tetragonal Au4Cu3Zn (space group I4/mmm); HSE; density of states N(E) averaged over approximately EF ± 0.2 eV 0.247 states/eV per atom
rhombohedral Mg7S2Se2Te3 (space group R3m); HSE; cell parameter a 4.290 angstrom; unit-cell edge length c 74.09 angstrom; ρ_calc 3.269 g/cm3; average nearest-neighbor distance ⟨dNN⟩ 2.576 angstrom; shortest Se–X distance (X in the first shell) 2.572 angstrom; maximum distance from Se to its first-shell neighbors 2.606 angstrom